DFT results

## tetragonal Ce₄CuIn₃ (No. 123)
PET-OMat-S (machine-learned potential) results
remark: without LO-TO splitting
highest zone-center phonon frequency: 141 cm-1

## Sc4SnTe3 (Pm-3m)
MACE-MPA-0 (machine-learned potential) results
remark: without LO-TO splitting
highest zone-center phonon frequency: 195 cm-1

## rhombohedral SrTiH₄ (No. 166), P = 4 GPa
r2SCAN meta-GGA results
remark: without LO-TO splitting
highest zone-center phonon frequency: 1584 cm-1

## orthorhombic NiPtSi₄ (No. 18)
DFT (PBEsol) results
remark: without LO-TO splitting
highest zone-center phonon frequency: 449 cm-1

## monoclinic Ir₈AgAu (No. 10)
DFT (PBEsol) results
remark: without LO-TO splitting
highest zone-center phonon frequency: 231 cm-1

## rhombohedral ScInGaNiO₆ (No. 146)
PET-OMat-S (machine-learned potential) results
remark: without LO-TO splitting
highest zone-center phonon frequency: 602 cm-1

## rhombohedral Sc₂SbTe (No. 166)
GAM results
remark: without LO-TO splitting
highest zone-center phonon frequency: 186 cm-1

## tetragonal CrV₂ZnN (No. 123)
r2SCAN meta-GGA results
remark: doubtful; without LO-TO splitting
highest zone-center phonon frequency: 703 cm-1